Computed values

With WC, we obtain for the (101) surface plane of V4SiSb2 (I4/mcm, no. 140) (film 8.4 angstroms in thickness) a DOS near EF (about ±0.2 eV) of 0.882 states/eV per atom.

With TASK, we obtain for CuBiTe3 (Cmc2_1, no. 36) a theoretical bandgap energy of 0.67 eV.

With HSE, we obtain for the (010) surface plane of Ga4AlP4Sb (Cm, no. 8) (film 5.9 angstroms in thickness) an electron affinity of 4.78 eV.

Calculations on CaLaYAg (P4mm, no. 99) with optB88-vdW (remark: doubtful) yield an average band velocity magnitude at EF of 2.443 10⁵ m/s.

With r²SCAN, we obtain for Cd_Mg in half-Heusler MgNiSb (dopant: Cd, 12.5%) a DOS near EF (about ±0.4 eV) of 0.459 states/eV per atom.

Calculations on NiB2O4 (nickel metaborate) (C2/c, no. 15) with optB86b-vdW (remark: not the ground state) yield a maximum spin magnetic moment on a single atom of 1.594 μ_B.

Calculations on CdGa4Sb4Te (Cm) with r²SCAN yield a unit-cell edge length a of 7.564 Å, a unit-cell edge length b of 4.387 Å, a c of 18.25 Å, a density ρ of 5.570 g/cc, a mean NN distance of 2.669 Å and an average Te nearest-neighbor distance of 2.643 Å.

With HSE, we obtain for Cd_Mg in MgAu5Ag2 (C2/m, no. 12) (1 of 4 replaced) a DOS near EF (about ±0.4 eV) of 0.239 states/eV per atom.